Simulation summary

Within PBE+D2, Al3Ga5Se8 (P3m1) (remark: doubtful: it includes the strain energy of another functional's geometry) is found to have a formation energy per atom of -0.63 eV/atom.
Al6Ru3Ti (Amm2) (at 5 GPa) was studied in MS2, where its near-Fermi-level density of states (DOS, window half-width ≈ 0.2 eV) equals 0.358 states/eV per atom.
Within HSE06@PBE, Ga4Te3Se (P3m1) (+3% uniaxial strain along [0001]) is found to have a calculated minimum direct band gap of 1.121 eV.
Within PET-MAD-S 1.6 (machine-learned potential), Hf2Ba3Te7 (I4/mmm) is found to have an atomic volume of 37.1 Å³/atom.
Within PBE+D3(BJ), AlGaSb2 (R3m) is found to have a formation energy per atom of -0.10 eV/atom.
Pt5CdAs (P4/mmm) was studied in PBE, where its volumetric mass density equals 16.44 g/cm3, its mean nearest-neighbor separation equals 2.629 Å, its a-axis lattice constant equals 4.015 Å, its unit-cell parameter c equals 7.286 Å and its Cd-site bond length averaged over the 12 nearest neighbours equals 2.874 Å.
Within BLYP, Pb3HfTi2O9 (Pmm2) is found to have a calculated minimum direct band gap of 2.361 eV.
Within PBE, GaIn4N2As3 (R3m) is found to have a near-Fermi-level density of states (DOS, window half-width ≈ 0.2 eV) of 0.125 states/eV per atom.
Within PBEsol, MnCoFe2 (P2/m) is found to have a near-Fermi-level density of states (DOS, window half-width ≈ 0.2 eV) of 1.367 states/eV per atom, an average vF of 2.225 10⁵ m/s, a spin polarization ratio near the Fermi energy of 20.90 % and a maximum atom-resolved spin moment of 2.156 Bohr magnetons.
TiZrO4 (Pc) (uniaxial [100] strain of +1.5%) was studied in PBEsol, where its elastic strain energy equals 1.762 meV/atom and its σ (uniaxial, tension positive) equals 3.698 GPa.
Within PET-OMat-S (machine-learned potential), Sc2GaN3 (Immm) (+1.2% uniaxial strain along [100]) is found to have an elastic strain energy of 1.759 meV/atom and a σ (uniaxial, tension positive) of 4.191 GPa.
SnSi4C5 (R3m) was studied in MACE-MPA-0 (machine-learned potential) (remark: without LO-TO splitting), where its highest optical phonon frequency at Γ equals 822 cm⁻¹.